First-principles data

Calculations on filled skutterudite Ru4PrP12 with PBEsol+SOC yield an electronic DOS in a window of about ±0.4 eV centered on the Fermi energy of 0.504 states/eV per atom, a maximum site-projected spin moment of 1.737 μB and a max. abs. orbital moment on a single atom of 1.446 μB.
Calculations on Pd replacing Ru (Pd_Ru) (next to 8 Al, 2 Co, 1 Ni and 3 Ru) in Al6Ni2CoRu3 (space group Amm2) (substituted fraction x = 1/6) with WC yield an electronic DOS in a window of about ±0.4 eV centered on the Fermi energy of 0.396 states/eV per atom.
With DFT (PBEsol), we obtain for a neutral vacant Co site (Va_Co) (site 3 of 3) in AlCo5MoTa (space group Amm2) (32-atom host supercell) an electronic DOS in a window of about ±0.4 eV centered on the Fermi energy of 0.834 states/eV per atom.
Calculations on Ca2Ni4PAs3 (space group P-4m2) with SG4 yield an electronic DOS in a window of about ±0.4 eV centered on the Fermi energy of 0.580 states/eV per atom.
Calculations on Pb replacing In (Pb_In) (site 1 of 2) in In4Cu15 (space group P4/mmm) (12.5% Pb substitution) with DFT (PBEsol) (remark: doubtful) yield an electronic DOS in a window of about ±0.4 eV centered on the Fermi energy of 0.338 states/eV per atom.
With r2SCAN meta-GGA, we obtain for a neutral Ir-on-Co antisite defect (Ir_Co) (next to 6 Co and 6 Ir) in Co5Ir3 (space group I4/mmm) (32-atom host supercell) an electronic DOS in a window of about ±0.4 eV centered on the Fermi energy of 1.060 states/eV per atom, a spin polarization near the Fermi level of -39.28 %, a net spin magnetisation per cell of 46.09 μB and a maximum site-projected spin moment of 2.100 μB.
Calculations on a neutral vacant Ga site (Va_Ga) in GaInNAs (space group Pmm2) (32-atom host supercell) with r2SCAN meta-GGA yield an electronic DOS in a window of about ±0.4 eV centered on the Fermi energy of 0.191 states/eV per atom.
With HSE06 hybrid DFT, we obtain for IrCoTa2Ge2 (space group Cmm2) (remark: doubtful: the average over energy may be far from the value at the Fermi level itself, and can even change the other way) an electronic DOS in a window of about ±0.4 eV centered on the Fermi energy of 0.278 states/eV per atom.
Calculations on ScZn2Ga (space group P4/mmm) with DFT-LDA yield an electronic DOS in a window of about ±0.4 eV centered on the Fermi energy of 0.564 states/eV per atom.
With rev-vdW-DF2, we obtain for SnPt5Sb (space group P4/mmm) an electronic DOS in a window of about ±0.4 eV centered on the Fermi energy of 0.403 states/eV per atom.
With HSE06 hybrid DFT, we obtain for Mg2HfIn (space group P4/mmm) an electronic DOS in a window of about ±0.4 eV centered on the Fermi energy of 0.363 states/eV per atom.
Calculations on GaIr3Y2 (space group P6_3/mmc) with r2SCAN meta-GGA yield an electronic DOS in a window of about ±0.4 eV centered on the Fermi energy of 0.577 states/eV per atom.
Calculations on Ta2CSe2 (space group C2/m) with rVV10 yield an electronic DOS in a window of about ±0.4 eV centered on the Fermi energy of 0.228 states/eV per atom.
Calculations on AlCu3Ca2Ge4 (space group P-4m2) with DFT (PBEsol) yield an electronic DOS in a window of about ±0.4 eV centered on the Fermi energy of 0.266 states/eV per atom.
With r2SCAN+SOC, we obtain for Sc substituting for Sr in Sr2TiTaO6 (space group Fm-3m) (1 in 8) (remark: doubtful: the cell's symmetry or starting geometry may have kept it from a lower structure) an electronic DOS in a window of about ±0.4 eV centered on the Fermi energy of 0.379 states/eV per atom.
Calculations on SnIr2U2 (space group P4/mbm) with HISS yield an electronic DOS in a window of about ±0.4 eV centered on the Fermi energy of 0.437 states/eV per atom, a spin polarization near the Fermi level of 11.17 % and a maximum site-projected spin moment of 1.934 μB.